Within r²SCAN, Mg4ZnSe5 in I-4m2 is found to have a unit cell dimension a of 4.154 Å, a unit-cell parameter c of 29.51 Å, a mass per unit volume of 3.636 g/cc and a mean nearest-neighbour (NN) spacing of 2.540 Å.
Within r²SCAN, In2Cu3Ni in P-3m1 (-1.2% biaxial strain in the (10-10) plane) is found to have a N(E) within ~0.2 eV of EF of 0.314 states/eV per atom, an elastic strain energy of 1.379 meV atom⁻¹ and an average in-plane normal stress (+ tensile, − compressive) of -1.087 GPa.
V2MgBr6 in C2/m was studied in r2SCAN+D3(BJ) (remark: not the ground state), where its minimum optical phonon frequency ω_min at the Γ point (imaginary modes negative) equals 60.04 cm⁻¹.
NiCrF6 in R-3 (on the lattice of NiMoF6) was studied in MGGAC, where its net magnetic moment μ equals 0.00 μB per atom.
AuAg3Cs6I2 in I4mm was studied in HSE, where its calculated bandgap equals 0.65 eV.
CdSc2O4 in R3m was studied in DFT-LDA, where its cell volume per atom equals 12.8 Å³/atom.
SnSi4C in Imm2 was studied in WC, where its N(E) within ~0.2 eV of EF equals 0.179 states/eV per atom.
Within GGA-PBEsol, InCaGeH in P3m1 is found to have a CBM effective mass of 0.25 m_0.